| formula | theory | dipole moment [D] | HOMO energy [eV] | calculated HOMO-LUMO gap [eV] | zero-point energy [kJ/mol] | standard entropy at 298 K [J/(mol K)] | harmonic wavenumber of the strongest infrared band [cm-1] |
|---|---|---|---|---|---|---|---|
| gaseous NbF5(NHMe2) | PBE0-D3(BJ) | 4.89 | -9.33 | 6.90 | 283.1 | 450 | 670 |